With LDA, we obtain for a sheet of Sb4S3SeTe2 (+2.4% uniaxial strain in its plane, at right angles to a shortest lattice vector, other dimensions held) (remark: doubtful) a CBM depth below vacuum of 4.95 eV. Calculations on a nanosheet of MoTe2 with MS2 yield a CBM depth below vacuum of 3.79 eV. With revPBE, we obtain for a sheet of ZrPtS4 a CBM depth below vacuum of 5.15 eV. With rVV10, we obtain for a nanosheet of GeSb2Se2Te2 (+2% in-plane uniaxial strain perpendicular to the shortest lattice vector, other dimensions fixed) (remark: doubtful) a CBM depth below vacuum of 4.34 eV. Calculations on a nanosheet of TlBr (biaxial in-plane strain ε = +3.2%) with PBE yield a CBM depth below vacuum of 2.54 eV. With LDA, we obtain for a nanosheet of SiV2MoO10 (+0.75% in-plane uniaxial strain perpendicular to the shortest lattice vector) a CBM depth below vacuum of 6.62 eV. Calculations on a nanosheet of Sc2Ge2Se5 (biaxial in-plane strain ε = +1%) with PBE yield a CBM depth below vacuum of 5.01 eV. With PW91, we obtain for a nanosheet of VSSe (remark: doubtful) a CBM depth below vacuum of 5.37 eV. Calculations on a nanosheet of Bi4SSe5 with HSE06@PBE yield a CBM depth below vacuum of 4.82 eV. Calculations on a nanosheet of GaGe2SbS5 with PBE (remark: doubtful) yield a CBM depth below vacuum of 4.48 eV. With r²SCAN, we obtain for a nanosheet of WCu2S4 (biaxial in-plane strain ε = +2%) a CBM depth below vacuum of 4.19 eV. With PBE, we obtain for a nanosheet of MoWTe4 a CBM depth below vacuum of 3.73 eV. With HSE06@PBE, we obtain for a nanosheet of NbNaCl6 a CBM depth below vacuum of 4.64 eV. With r²SCAN, we obtain for a nanosheet of MoSTe (ε_xx = +2%, other strain components zero, x ∥ shortest lattice vector) (remark: doubtful) a CBM depth below vacuum of 5.12 eV. With PBEsol, we obtain for a sheet of SnSb2Te4 (+6% uniaxial strain in its plane, at right angles to a shortest lattice vector, other dimensions held) a CBM depth below vacuum of 4.83 eV. With PBEsol, we obtain for a nanosheet of Pb2SSe (ε_xx = +4%, other strain components zero, x ∥ shortest lattice vector) (remark: doubtful) a CBM depth below vacuum of 3.44 eV. Calculations on a nanosheet of WSeTe (constrained to the ZrSeTe lattice) with LDA (remark: doubtful) yield a CBM depth below vacuum of 5.23 eV. Calculations on a nanosheet of Bi2S3 with PBE yield a CBM depth below vacuum of 5.37 eV. Calculations on a sheet of PbSnO2 (+0.8% biaxial strain in its plane) with LDA yield a CBM depth below vacuum of 2.57 eV. Calculations on a nanosheet of NiPO3 with WC (remark: not the ground state) yield a CBM depth below vacuum of 6.36 eV. With LDA, we obtain for a nanosheet of CdSnSSe (biaxial in-plane strain ε = -0.8%) (remark: doubtful) a CBM depth below vacuum of 4.09 eV. Calculations on a nanosheet of Pb2MgO3 with PBE+D3(BJ) yield a CBM depth below vacuum of 1.82 eV. Calculations on a sheet of WSe2 with r²SCAN yield a CBM depth below vacuum of 3.69 eV. With PBEsol, we obtain for a nanosheet of Zn2PI (remark: doubtful) a CBM depth below vacuum of 3.33 eV.